DFT results

When Mn4FeNi15 (P4/mmm) is calculated with DFT-r2SCAN, the nearest-neighbour bond length d(Fe–Ni) is 2.47 angstrom, the nearest-neighbour Ni–Ni distance is 2.47 angstrom and the nearest-neighbour bond length d(Mn–Ni) is 2.50 angstrom.
We ran DFT-r2SCAN on K4TcO5 (I4) and found that its nearest-neighbour bond length d(Tc–O) is 1.75 angstrom and its nearest-neighbour bond length d(K–O) is 2.61 angstrom.
When LaRh12B6 (R-3m) is calculated with DFT-r2SCAN, the nearest-neighbour bond length d(Rh–B) is 2.20 angstrom and the nearest-neighbour bond length d(La–Rh) is 3.30 angstrom.
When K2VCl4F2 (C2/m) is calculated with r2SCAN+U+rVV10, the nearest-neighbour bond length d(V–F) is 1.78 angstrom, the nearest-neighbour bond length d(V–Cl) is 2.35 angstrom and the nearest-neighbour bond length d(K–F) is 2.90 angstrom.
We ran DFT-r2SCAN on MnNiAs2 (Pmn21) and found that its nearest-neighbour bond length d(Ni–As) is 2.42 angstrom and its nearest-neighbour bond length d(Mn–As) is 2.46 angstrom.
When TaNb14Au (P4/mmm) is calculated with DFT-r2SCAN, the nearest-neighbour Nb–Nb distance is 2.82 angstrom, the nearest-neighbour bond length d(Ta–Nb) is 2.85 angstrom and the nearest-neighbour bond length d(Nb–Au) is 2.89 angstrom.
When La2PdSi (P21/m) is calculated with DFT-r2SCAN, the nearest-neighbour bond length d(Pd–Si) is 2.69 angstrom and the nearest-neighbour bond length d(La–Pd) is 3.07 angstrom.
We ran DFT-r2SCAN on MoFe2ZnN (P4/mmm) and found that its nearest-neighbour bond length d(Fe–N) is 1.91 angstrom, its nearest-neighbour bond length d(Mo–N) is 2.03 angstrom and its nearest-neighbour bond length d(Mo–Zn) is 2.71 angstrom.
We ran DFT-r2SCAN on Nb2FeSi2 (C2/m) and found that its nearest-neighbour bond length d(Fe–Si) is 2.20 angstrom and its nearest-neighbour bond length d(Nb–Si) is 2.60 angstrom.
We ran r2SCAN+U on Li4CrF7 (F-43m) and found that its nearest-neighbour bond length d(Li–F) is 1.77 angstrom and its nearest-neighbour bond length d(Cr–F) is 1.93 angstrom.
When YSc2Al2 (Cmcm) is calculated with DFT-r2SCAN, the nearest-neighbour bond length d(Sc–Al) is 2.91 angstrom and the nearest-neighbour bond length d(Y–Al) is 3.04 angstrom.
When La3PSe2 (Immm) is calculated with r2SCAN+rVV10, the nearest-neighbour bond length d(La–P) is 2.95 angstrom and the nearest-neighbour bond length d(La–Se) is 3.03 angstrom.
We ran r2SCAN+U on Ti2TaO6 (C2/m) and found that its nearest-neighbour bond length d(Ti–O) is 1.97 angstrom and its nearest-neighbour bond length d(Ta–O) is 2.00 angstrom.
When SrMgBi2 (P4/nmm) is calculated with r2SCAN+rVV10, the nearest-neighbour bond length d(Mg–Bi) is 2.96 angstrom, the nearest-neighbour Bi–Bi distance is 3.25 angstrom and the nearest-neighbour bond length d(Sr–Bi) is 3.51 angstrom.
When Fe3Ni3Al2 (Pmmm) is calculated with DFT-r2SCAN, the nearest-neighbour bond length d(Ni–Al) is 2.45 angstrom, the nearest-neighbour Fe–Fe distance is 2.46 angstrom and the nearest-neighbour bond length d(Fe–Ni) is 2.47 angstrom.
We ran DFT-r2SCAN on NiPd2Sb2 (Ibam) and found that its nearest-neighbour bond length d(Ni–Sb) is 2.52 angstrom and its nearest-neighbour bond length d(Pd–Sb) is 2.68 angstrom.